r2SCAN meta-GGA predicts that C₈Sc₃Ti₁₃ (space group Pm-3m) (remark: the magnetic order is undecided) has a largest atomic moment of 0.22 μB, a magnetisation of 0.12 T, a size of the spin polarisation at Fermi level of 33 % and a lead of parallel spins over the best other order of 1 meV per magnetic atom.